Relaxed structures from a DFT study of the reaction TiF4* + H* → TiF3* + HF* on Al-terminated γ-TiAl(110) precovered with 8.8 H per nm²

They can include metastable forms and reference structures, such as a clean host or a free molecule. Learned potentials proposed many of the starting structures, and made any amorphous part.

A slab (Al48H12Ti36), relaxed in rev-vdW-DF2 with the first 48 atoms held:
96
Lattice="12.1905 0 0 -4.0635 11.2331 0 0 0 25" pbc="T T F"
Al 0 1.404 6
Al 4.064 1.404 6
Al 8.127 1.404 6
Al 0 4.212 6
Al 4.064 4.212 6
Al 8.127 4.212 6
Al 0 7.021 6
Al 4.064 7.021 6
Al 8.127 7.021 6
Al 0 9.829 6
Al 4.064 9.829 6
Al 8.127 9.829 6
Ti 2.032 0 7.404
Ti 6.095 0 7.404
Ti 10.159 0 7.404
Ti 2.032 2.808 7.404
Ti 6.095 2.808 7.404
Ti 10.159 2.808 7.404
Ti -2.032 5.617 7.404
Ti 2.032 5.617 7.404
Ti 6.095 5.617 7.404
Ti -2.032 8.425 7.404
Ti 2.032 8.425 7.404
Ti 6.095 8.425 7.404
Al 0 1.404 8.808
Al 4.064 1.404 8.808
Al 8.127 1.404 8.808
Al 0 4.212 8.808
Al 4.064 4.212 8.808
Al 8.127 4.212 8.808
Al 0 7.021 8.808
Al 4.064 7.021 8.808
Al 8.127 7.021 8.808
Al 0 9.829 8.808
Al 4.064 9.829 8.808
Al 8.127 9.829 8.808
Ti 2.032 0 10.212
Ti 6.095 0 10.212
Ti 10.159 0 10.212
Ti 2.032 2.808 10.212
Ti 6.095 2.808 10.212
Ti 10.159 2.808 10.212
Ti -2.032 5.617 10.212
Ti 2.032 5.617 10.212
Ti 6.095 5.617 10.212
Ti -2.032 8.425 10.212
Ti 2.032 8.425 10.212
Ti 6.095 8.425 10.212
Al 0.006 1.365 11.628
Al 4.073 1.405 11.598
Al 8.111 1.451 11.619
Al 0.026 4.182 11.608
Al 4.033 4.213 11.594
Al 0.015 7.012 11.591
Al 4.045 7.027 11.587
Al 8.128 7.015 11.645
Al 0.03 9.824 11.6
Al 4.037 9.843 11.601
Al 8.124 9.822 11.648
Al 8.133 4.233 11.654
Ti 6.105 0.052 13.004
Ti 2.04 8.39 13.022
Ti 10.035 0.015 13.089
Ti 2.058 2.758 13.064
Ti 10.256 2.812 13.096
Ti 5.972 2.908 13.068
Ti -1.873 5.592 13.098
Ti 2.025 5.575 13.054
Ti 5.94 5.64 13.08
Ti -1.957 8.4 13.06
Ti 6.013 8.433 13.062
Ti -1.923 11.194 13.068
Al 0.022 1.279 14.296
Al 8.112 4.288 14.293
Al 0.075 7.021 14.344
H 2.034 6.985 14.314
Al 3.99 7.044 14.345
Al 8.126 7.009 14.3
H -1.636 9.792 14.339
H 5.685 9.829 14.348
Al 8.129 9.802 14.292
H 2.334 1.374 14.363
Al 4.201 1.392 14.366
H 9.817 1.434 14.369
Al 7.956 1.527 14.355
H 2.047 4.172 14.371
H 10.453 4.195 14.402
H 5.83 4.268 14.39
H -1.804 7.01 14.372
H 5.878 7.039 14.37
Al 0.199 9.819 14.364
Al 3.857 9.85 14.377
Al 0.082 4.14 14.745
Al 4.008 4.214 14.744
H 0.161 4.172 16.345
H 3.928 4.229 16.346
